ScUO4 (space group P2/c) by DFT-HSE06 -> computed band gap 3.40 eV
TmAuSi (space group P63/mmc, no. 194) by DFT-PBE -> formation energy -0.80 eV per atom
rutile-type FeF2 by PBE+U -> computed least direct gap 3.07 eV
MnNi5Cu3Zn (space group Cm, no. 8) by DFT-r2SCAN -> largest atomic moment 3.62 μB, magnetisation 0.56 T, size of the spin polarisation at Fermi level 39 %, lead of parallel spins over the best other order 4.1 meV per magnetic atom
TiNF (space group Pmmn, no. 59) by DFT-HSE06 -> magnetic moment 0.00 μB per atom
RbCa2BrF4 (space group P4mm, no. 99) by DD-r2SCANH with spin-orbit coupling -> computed band gap 8.28 eV
ordered USe0.75S1.25 (space group Pm, no. 6) by DFT-r2SCAN -> largest atomic moment 1.92 μB, magnetisation 0.18 T, lead of parallel spins over the best other order -6 meV per magnetic atom
TaNi8 (space group I4/mmm, no. 139) by DFT-PBE -> largest atomic moment 0.22 μB, magnetisation 0.14 T, size of the spin polarisation at Fermi level 45 %, lead of parallel spins over the best other order 1 meV per magnetic atom
Li2SrSnS4 (space group I-42m, no. 121) by r2SCAN+rVV10 -> magnetic moment 0.00 μB per atom
NaB2F7 (space group C2, no. 5) by DFT-r2SCAN -> formation energy -3.10 eV per atom
DySCl (space group P21/c, no. 14) by DFT-r2SCAN -> density 5.19 g/cm³, energy above competing phases -13 meV/atom
Li2BaSnS4 (space group I-42m, no. 121) by DFT-r2SCAN -> density 3.45 g/cm³, energy above competing phases -38 meV/atom, cohesive energy 3.99 eV/atom; vs measured: density 3.52 g/cm³ (tetragonal, calculated from X-ray cell)
CsSnI3 (space group Pnma, no. 62) by DFT-r2SCAN -> magnetic moment 0.00 μB per atom
BiIrSe (space group R3, no. 146) by r2SCAN+rVV10 -> density 12.63 g/cm³, energy above competing phases 9 meV/atom, cohesive energy 4.61 eV/atom; vs measured: BiIrSe (pyrite type, P213): density 12.82 g/cm³ (298 K, ordered, X-ray density)
CaAl2O4 (space group I-4, no. 82) by DFT-r2SCAN -> magnetic moment 0.00 μB per atom
AlP3O9 (space group P21/c) by r2SCAN+rVV10 -> lowest optical vibration at Γ 52 cm⁻¹, highest vibration at Γ, with the longitudinal shift 1369 cm⁻¹
LaI3 (space group P21/m, no. 11) by DFT-r2SCAN -> volume 43.9 Å³ per atom
tetragonal LiYO2 by DFT-HSE06 -> magnetic moment 0.00 μB per atom
Ca2ReN3 (space group Cmc21, no. 36) by DFT-PBE -> density 5.33 g/cm³, cohesive energy 5.29 eV/atom, states at Fermi level 0.28 per eV per atom
ScNi (space group Pm-3m), (110) surface, no spin by DFT-r2SCAN -> surface energy 1.45 J/m²
pollucite-type CsGaSi2O6 (space group I41/a, no. 88) by r2SCAN+rVV10 -> density 3.70 g/cm³, energy above competing phases -11 meV/atom, cohesive energy 5.82 eV/atom
LaTi3Bi4 (space group Fmmm) by DFT-PBE -> density 9.34 g/cm³, energy above competing phases -51 meV/atom, cohesive energy 4.24 eV/atom, states at Fermi level 0.48 per eV per atom
RbCr(CO3)2 (space group R-3, no. 148) by DFT-r2SCAN (remark: the magnetic order is undecided) -> largest atomic moment 2.44 μB, magnetisation 0.27 T, lead of parallel spins over the best other order 0.0 meV per magnetic atom
BaLaCuGaO5 (space group Fmm2, no. 42) by DFT-r2SCAN -> computed band gap 1.00 eV
Li2CrF4 (space group I-4, no. 82) by r2SCAN+U -> magnetic moment 0.57 μB per atom
AgBiSn2Se4 (space group Cm, no. 8) by HSEsol -> computed band gap 0.41 eV
RbGeH3 (space group P21/m, no. 11) by DFT-r2SCAN -> density 2.83 g/cm³, energy above competing phases -36 meV/atom, cohesive energy 2.52 eV/atom
La3CoAl (space group R3, no. 146) by DFT-r2SCAN -> computed band gap 0.00 eV
GdPt3Si (space group P4mm, no. 99) by DFT-r2SCAN (remark: the magnetic order is undecided) -> magnetic moment 0.00 μB per atom
CeNiBC (space group P4/nmm, no. 129) by DFT-r2SCAN (remark: the magnetic order is undecided) -> largest atomic moment 0.20 μB, magnetisation 0.08 T, size of the spin polarisation at Fermi level 43 %, lead of parallel spins over the best other order 1 meV per magnetic atom
HfPtAl (space group Pnma) by DFT-r2SCAN -> magnetic moment 0.00 μB per atom
Cs2PtO2 (space group Immm, no. 71) by r2SCAN+rVV10 -> magnetic moment 0.00 μB per atom